At the a collision-limit estimate on PBE0-D3(BJ) level, the gas-phase reaction GaMe2(NHMe) → GaMe2 + NHMe (remark: not checked against measurements) shows a maximum possible log10 k∞ at 200 °C, k∞ in s⁻¹ of -19.0, a maximum possible log10 k∞ at 300 °C, k∞ in s⁻¹ of -12.4 and a maximum possible log10 k∞ at 400 °C, k∞ in s⁻¹ of -7.8.

According to r2SCAN+rVV10, Cu5 cluster on W(110) (minimum-energy piled-up or vertical arrangement) has a smallest Cu-Cu separation within the cluster of 2.33 Å, a shortest distance to a surface W atom of 2.49 Å, a Bader net charge on the supported cluster (positive = electron-deficient) of -0.84 e, a μ_spin(cluster), Hirshfeld of 0.0 μB and a cluster–support adhesion energy, E_adh (gas-phase cluster fixed in the adsorbed geometry as reference, positive for binding) of 11.21 eV.

According to optB88-vdW//r2SCAN+rVV10, the reaction N-H* + HfCp2Me2 → N-Hf(C5H5)Me2* + CpH (HfCp2Me2 = bis(cyclopentadienyl)dimethylhafnium) on amorphous Si₃N₄ film surface with NH₂ and NH site densities of 4.3 and 4.3 nm⁻², respectively (1.16 nm² supercell) (remark: r2SCAN+rVV10 missed its lab check on barriers; an approximate top, which may be no true saddle; its edge-sharing tetrahedra may be unusually reactive; one patch of a glass that a learned potential made; the slab has a lower form) has an activation barrier from the adsorbed state of 1.94 eV and a transition-state level, with the zero of energy at the separated reactants of 0.96 eV.

According to PBE0-D3(BJ)//ωB97X-D3(BJ), the dissociative attachment of a free electron to CoHCl (gas phase, products CoH⁻ and Cl) (remark: not checked against measurements; a ground state's spin is unsure) has a reaction threshold energy from thermochemistry at 0 K of 3.39 eV.

At the ωB97M-V//r2SCAN+rVV10 level, the reaction Hf* + 4 F* + SiH4(g) → Hf vacancy + HfHF3(g) + SiH3F(g) at a top Hf atom (originally bonded to 6 F) on amorphous HfF₄ (1.39 nm² surface cell) (remark: r2SCAN+rVV10 missed its lab check on which materials etch; one site of one small amorphous model) shows a net reaction energy per atom removed of 3.95 eV.

According to LAK on r2SCAN geometries, an O atom (neighbours Ga at 1.84 Å (which has 3 O), Zn at 1.92 Å (4 O), Ga at 2.18 Å (5 O); 2.02 Å from the defect) at an O vacancy holding one H (charge 0; as H on metal; the missing O was bonded to 2 Ga and 1 Zn; nearest metals Zn at 1.8 Å, Ga at 1.8 Å, Ga at 2.4 Å, Ga at 3.0 Å and Ga at 3.3 Å) in amorphous oxide of Ga and Zn in the atomic ratio 2:1 (remark: not checked against measurements; a learned potential made the glass; this form is never the stable one in HSE06) has an oxygen-17 isotropic hyperfine coupling (HFC) of -78.0 MHz, a ¹⁷O HFC tensor principal value of least magnitude of -56.0 MHz, a ¹⁷O hyperfine tensor eigenvalue of second-largest magnitude of -56.0 MHz and a largest-magnitude principal component of the oxygen-17 hyperfine interaction of -121 MHz.

At the HSE06 ΔSCF on r2SCAN+rVV10 geometries level, a surface Ti atom (bonded to 5 O, and to O of the adsorbate; 0.7 Å below the adsorbate-free surface's top heavy atom) beside the adsorbed product of the step MoO2Cl2 → MoO2Cl* + Cl* on bare anatase TiO2(101) (coverage 0.86 per nm²) (remark: its lab check passed, but had no case like this; the product may have lower forms; less sure for a transition metal in a compound) shows a Ti 2p3/2 core-level shift with respect to the substrate line of -0.05 eV.

At the r2SCAN+rVV10 level, Ca and Ti co-doped wurtzite AlN (16.7% and 16.7% of cation sites, respectively) ((0001) film, +2% biaxial strain, one Al₃₂Ca₈Ti₈N₄₈ SQS) shows a mean Bader net atomic charge on aluminum of 2.48 e, a mean Bader net atomic charge on calcium of 1.44 e, a mean Bader net atomic charge on titanium of 2.02 e and a mean Bader net atomic charge on nitrogen of -2.23 e.

At the HSE06 on r2SCAN geometries level, an O atom (bonded to 1 In, 1 Ga and 1 Zn at 1.84 to 2.00 Å) in amorphous In-Ga-Zn oxide (In:Ga:Zn = 3:2:1) (defect-free, quenched sample 1) (remark: such values missed their lab check; a learned potential made the glass) shows a NQCC C_Q for ¹⁷O of 5.67 MHz.

According to PBEsol on r2SCAN geometries, Co on C's site in V2AlC [P63/mmc] (remark: not checked against measurements) has a solution energy of Co relative to bulk Co and diamond of 4.44 eV.

According to DFT (r2SCAN), an H atom (neighbours Zn at 1.64 Å (which has 3 O), In at 2.12 Å (4 O), Zn at 2.13 Å (4 O); nearest O at 2.48 and 2.61 Å) at interstitial H (charge -1; as H on metal; nearest metals Zn at 1.6 Å, In at 2.1 Å, Zn at 2.1 Å, Ga at 3.0 Å and In at 3.2 Å) in amorphous InGaZnO4 of low density (4.75 g/cm³) (remark: such values missed their lab check, which had only other elements; a learned potential made the glass; usually not the lowest form at this charge) has a NQCC C_Q for ²H of 0.050 MHz and an electric-field-gradient (EFG) asymmetry η of 0.58.

According to rev-vdW-DF2//r2SCAN+rVV10, the reaction O-H* + MoOF4 → O-MoOF3* + HF at a full inhibitor layer of (dimethylamino)trimethylsilane (bound by SiMe3(NMe2) + H* → SiC3H9* + C2H7N; 2.8 per nm²) on amorphous SiO₂ film surface with an areal OH density of 4.1/nm² (1.45 nm² supercell) (remark: not checked against measurements; one patch of a glass that a learned potential made; the slab has a lower form) has an energy of the adsorbed products relative to the separated reactants of 0.40 eV and a ΔE, separated reactants → separated products of 0.39 eV.